formula; symmetry; system; functional; remark; result
Pb3Sb2O8; C2/m; +1.5% biaxial strain in the (001) plane; r²SCAN+rVV10; -; "direction-averaged hole mass mh (harmonic mean) 1.382 m_0; E_strain 1.389 meV/atom; ⟨σ∥⟩ (tension positive) 1.074 GPa"
C16H8Te3; P212121; -; DFT-LDA; -; volume 13 Å³/atom
Hf2AgCuK2S6; Amm2; -; GAM; -; calculated band gap 1.1 eV
BiScBa2N6; P4/mmm; +2.4% [110] uniaxial strain, lateral dimensions fixed; HISS; -; "DOS within ~0.2 eV of EF 0.566 states/eV per atom; E_strain 1.581 meV/atom; uniaxial stress (+ tensile, − compressive) 1.697 GPa"
TiCoCl6; R-3; -; DFT (PBEsol); doubtful: two programs disagree under PBEsol; Im(ñ) at 589 nm 0.896
TiHfMgO5; Cmc21; biaxially strained by +0.8% in the (001) plane; DFT (PBEsol); doubtful; conduction-band effective mass 2.56 m_0
monoclinic TaBiBa2O6; -; -; HSE06 hybrid DFT; -; "a-axis lattice constant 10.44 Å; unit-cell parameter b 6.038 Å; lattice parameter c 6.094 Å; D_calc 8.055 g cm⁻³; mean nearest-neighbour (NN) spacing 2.167 Å; interaxial angle β in the conventional cell 125.3 degrees"
Zr2BP; Cmcm; -; DFT (PBEsol); -; θD from the mean sound velocity 461.5 K
TiCaN2; I-42d; -; DD-RSH-CAM; -; calculated band gap 4.2 eV
Hf5PbC3Ge3; P3m1; -; DFT-LDA; -; DOS within ~0.4 eV of EF 0.542 states/eV per atom
Zn2CuMgSe4; I-42m; +2% [100] uniaxial strain, lateral dimensions fixed; PBEsol+DMFT; -; "largest paramagnetic-state d-shell local moment at long times 0.049 Bohr magnetons; maximum equal-time d-shell moment 0.414 Bohr magnetons; quasiparticle mass enhancement 1/Z 1.018"
C15 Os2U; -; -; r2SCAN meta-GGA; -; "DOS within ~0.2 eV of EF 1.348 states/eV per atom; spin polarisation in the vicinity of the Fermi level 46.68 %; largest atomic spin magnetic moment 2.001 Bohr magnetons"